tetragonal LiZnPdF6 (space group P42nm, No. 102) was studied in DFT (r2SCAN), where its effective mass of electrons equals 2.50 m_e.